Computed values

According to TASK, oxygen interstitial close to the amorphous Al2O3/amorphous InGaZn4O7 interface (0.3 Å into the amorphous Al2O3 from interface 2, bonded to 1 Al + 1 O at charge 0, bonded to 2 Al + 1 Ga at charge -2) (remark: one site in one model; not converged with the cell's size; the same calculation in HSE06 missed its lab check) has an ε(0/-2) − E_VBM, a-InGaZn4O7 of 0.56 eV.